Calculated properties

| Crystal | System | Functional | Remark | Result |
|---|---|---|---|---|
| one Sb atom on substrate-free graphene with a hexagonal six-atom vacancy whose 6 undercoordinated edge atoms are exchanged for O | - | rev-vdW-DF2 on r2SCAN+rVV10 geometries | the same calculation in r2SCAN+rVV10 missed its lab check | binding energy (at its deepest site, against the free atom, positive if bound) 0.21 eV; energy relative to the free atom (at the transition state for passing through) 0.89 eV; energy relative to an adatom on the pristine sheet (at its deepest site) -0.03 eV; energy relative to an adatom on the pristine sheet (at the transition state for passing through) 1.07 eV |
| V_O + H near the interface of a-SiO$_{2}$ on a-InGaZnO$_{4}$ (model 2) | 1.3 Å into the amorphous InGaZnO4 from interface 2 | DFT-r2SCAN | one site in one model; shallow levels aren't counted; the passivant doesn't stay bonded at the defect; its depth differs with its charge | stable charge across the gap of amorphous InGaZnO4 3 e |
| excess Ir atom in non-crystalline Al$_{2}$O$_{3}$ | charge +2, mean over cells' lowest sites | DFT-r2SCAN | this method missed its lab check; a learned potential made the glass | distance from Ir to its nearest atom 2.00 Å |
| Hf$_{0.5}$Zr$_{0.5}$O$_{2}$:Ge (Pca2₁, Ge on 6.25% of cation sites) | clamped to the polar phase's (111) plane at +2% biaxial strain, in its own lowest orientation, one quasi-random Hf15Zr15Ge2O64 cell | r2SCAN+rVV10 | - | mean Bader charge of Ge 2.52 e; mean Bader charge of Hf 2.73 e; mean Bader charge of Zr 2.69 e; mean Bader charge of O -1.35 e |